B3LYP-D4/C-PCM gives Si–O bond cleavage in SiF3-OSi(OH)3 (a cluster model of SiO2) by F⁻ in aqueous solution (1 extra explicit H2O, 1 M etchant, associative mechanism) (remark: this method missed its lab check; with so few waters the barrier may be far off) a Gibbs energy rise at 25 °C (between the two points that set ωB97M-V's barrier) of 85.4 kJ/mol.
DD-RSH-CAM predicts that Rh incorporated on the Mo sublattice in 2H-MoS2 (P63/mmc) (remark: less sure for a partly filled d or f shell; a charge may not be stable; a lower state may be missing) has a transition level below conduction band (-1/-2) of 0.00 eV.
DD-r2SCAN gives C on O's site next to N on O's site in α-Al2O3 (R-3c) (in its lowest form at each charge) (remark: not checked against measurements) a relaxation volume (charge -1, Fermi level at the valence band top) of 7.5 Å³, a relaxation volume (charge -1, Fermi level at the conduction band bottom) of -0.6 Å³, a slope of the formation energy with tensile biaxial strain in the (001) plane (charge -1, Fermi level at the valence band top) of -371 meV/%, a slope of the formation energy with tensile strain under uniaxial stress along [100] (charge -1, Fermi level at the valence band top, minimum over orientations) of -169 meV/% and a slope of the formation energy with tensile strain under uniaxial stress along [100] (charge -1, Fermi level at the valence band top, maximum over orientations) of -81 meV/%.
PBEsol ΔSCF on r2SCAN+rVV10 geometries predicts that a C atom (in C5H2F5O2; bonded to H and 2 C, and to N of the surface) of reacted hexafluoroacetylacetone (enol) (split into C5H2F5O2 (on Al and N) and F (on Al)) on bare AlN(10-10) surface (surface concentration Γ = 1.08 nm⁻²) (remark: its lab check passed, but had no case like this; other products may be lower) has a core-level C 1s binding energy (from the vacuum level of the adsorbate-free surface, calibrated to one measured line) of 291.63 eV.